Simulation summary

gaseous Co(allyl), name: (allyl)cobalt by r2SCAN-D4//ωB97X-D3(BJ) (remark: the singlet is spin-contaminated, so the true gap is probably about twice this) -> E(singlet) − E(triplet) 0.39 eV
gaseous MoCl5⁻, triplet, anion of: molybdenum pentachloride by r2SCAN-D4//ωB97X-D3(BJ) (remark: the singlet is spin-contaminated, so the true gap is probably about twice this) -> E(singlet) − E(triplet) 0.38 eV
gaseous MoH(CO)2⁺, triplet, cation of: dicarbonylhydridomolybdenum by ωB97M-V//ωB97X-D3(BJ) (remark: the singlet is spin-contaminated, so the true gap is probably about twice this; a ground state's spin is unsure) -> E(singlet) − E(triplet) 0.32 eV
gaseous RuCl3⁺, triplet, cation of: ruthenium trichloride by PBE0-D3(BJ)//ωB97X-D3(BJ) (remark: the singlet is spin-contaminated, so the true gap is probably about twice this) -> E(singlet) − E(triplet) 0.36 eV